Compound	Space group	Method	Shear modulus [GPa]	Young's modulus [GPa]
MoMn	Fd-3m	r²SCAN	73	186
Ti5Si2C3	R-3m	r²SCAN	142	339
iron orthotitanate	C2/m, No. 12	r2SCAN+U	40	113
Ag2ZnSiS4	I-4	r²SCAN	19	52
Fr₂PtSb₂	Cmcm, No. 63	r²SCAN	6	16
N₄Nb₃Ta	P-6, No. 174	r²SCAN	183	458
Al₂MgSe₄	Pnma, No. 62	r²SCAN	30	77
AgCa₂O₈P₂	P-1, No. 2	r²SCAN	30	79